Computed values

[HSEsol] MgMn₂Te₃ in P3̄m1, No. 164, same cell size and shape as CdMn₂Te₃: calculated bandgap = 1.53 eV